Formula, Space group, Case, Method, Remark, Result
TiNiAl2, Cmcm, "(001) surface, 15.6 Å film", hybrid DFT (HSE06), -, work function φ 3.97 eV
TaMoS4, "Pmma, No. 51", "two-dimensional structure, N = 2 layers", rVV10, -, cleavage energy E_cl 0.49 J/m2
TiNi4P2(001) surface, "P42/mnm, No. 136", 7.0 Å slab, DFT (r2SCAN), -, work function φ 4.75 eV
Au5Sn2Sb2, "C2/m, No. 12", -, DFT (r2SCAN), -, mean density of states in a window of roughly ±0.2 eV centred on E_F 0.365 states/eV per atom; G_Hill 12.24 GPa; Young's modulus (Voigt–Reuss–Hill average) 34.86 GPa; Hill-averaged Poisson ratio 0.423; polycrystalline longitudinal sound velocity 2.865 km/s; v_t (polycrystal) 1.044 km/s
HfTi2Si2, "P4/mbm, No. 127", "neutral Hf on the Ti site, 30 atoms per supercell", DFT (r2SCAN), -, mean outward NN displacement Δr around the defect 0.045 Å; maximum host-atom displacement 0.064 Å
tetraberyllium boride (Be4B), "P4/nmm, No. 129", "neutral Be monovacancy (11-fold site), 40 atoms per supercell", DFT (r2SCAN), -, mean density of states in a window of roughly ±0.4 eV centred on E_F 0.104 states/eV per atom
Ti2Pd3Ag, "P4/mmm, No. 123", -, MACE-MPA-0 (machine-learned potential), -, atomic volume 16.2 Å3/atom
In6Al2P7Sb, "R3m, No. 160", "neutral In monovacancy (site 6 of 6), 48 atoms per supercell", DFT-PBEsol, doubtful, net μ_spin per cell 0.200 μB; largest local spin magnetic moment μ_spin 0.054 μB
Sc5Se4, I4/m, "neutral Sc vacancy (4-fold site), 27-atom cell, Sc-rich", PET-OMat-S (machine-learned potential), -, defect formation enthalpy ΔH_f 0.56 eV
Pd5Au2Sb, "C2/m, No. 12", "neutral Sb monovacancy, 32 atoms per supercell", DFT-PBEsol, "doubtful: the average over energy may be far from the value at the Fermi level itself, and can even change the other way", mean density of states in a window of roughly ±0.4 eV centred on E_F 0.694 states/eV per atom
Mg4IrNiIn2, "P-6m2, No. 187", -, DFT (r2SCAN), -, lattice constant a 4.569 Å; c-axis lattice parameter 8.348 Å
La2NbIr4Ge3, "P-4m2, No. 115", "neutral Ge monovacancy (4-fold site), pure-element reservoirs, 30-atom supercell", BLYP, doubtful: it includes the strain energy of another functional's geometry, defect formation enthalpy ΔH_f 1.94 eV
Pd2ZnIn, "Fm-3m, No. 225", -, DFT (LDA), -, mean density of states in a window of roughly ±0.4 eV centred on E_F 0.357 states/eV per atom
ScIn3Al4N8, "C2, No. 5", "P dopant on a N site (site 1 of 4), 1-in-16 replacement", DFT (r2SCAN), -, lattice constant a 6.740 Å; cell parameter along the b axis 9.238 Å; c-axis lattice parameter 6.730 Å; avg. dopant–NN distance (2 neighbors) 2.247 Å; relative change in mean atomic volume 3.893 %
InAlS2, "Ima2, No. 46", -, hybrid DFT (HSE06), -, lattice constant a 6.863 Å; cell parameter along the b axis 9.179 Å; c-axis lattice parameter 6.129 Å; mass per unit volume 3.542 g/cm³; average distance from each atom to its closest neighbor 2.399 Å; shortest interatomic distance d_min 2.225 Å
Sr5Bi2O2, P4/mmm, "Ca substituting for Sr (14-fold site), 1 in 20", optB88-vdW, doubtful: it includes the strain energy of another functional's geometry, substitution energy E_sub -0.21 eV
MgCd2S3, Cmc21, -, hybrid DFT (HSE06), -, lattice constant a 12.35 Å; cell parameter along the b axis 7.131 Å; c-axis lattice parameter 6.678 Å; mass per unit volume 3.900 g/cm³; average distance from each atom to its closest neighbor 2.482 Å; shortest interatomic distance d_min 2.449 Å
fcc ruthenium monohydride(110) surface, -, 9.8 Å slab, hybrid DFT (HSE06), -, work function φ 4.37 eV
SrAg2Te2(001) surface, "C2/c, No. 15", 10.1 Å slab, r2SCAN+D3(BJ)-ATM, -, electron affinity (EA) 3.00 eV
BeH2, I-42d, "(110) surface, 11.1 Å film", DFT-PBEsol, -, electron affinity (EA) 3.88 eV
Ga5Al3N5P3, "P3m1, No. 156", "Si dopant on a Ga site (site 4 of 5), 1-in-15 replacement", hybrid DFT (HSE06), -, substitution energy E_sub 0.30 eV
Nb2W6Mo3(110) surface, "C2/m, No. 12", 13.2 Å slab, DFT (r2SCAN), -, work function φ 4.36 eV
Hf12In3Ga, "P4/mmm, No. 123", "Zr dopant on a Hf site (site 1 of 5), 1-in-24 replacement", DFT (r2SCAN), -, mean density of states in a window of roughly ±0.4 eV centred on E_F 0.785 states/eV per atom
BaSr2FeO5, Immm, "(010) surface, 11.7 Å film", hybrid DFT (HSE06), -, theoretical E_gap 0.00 eV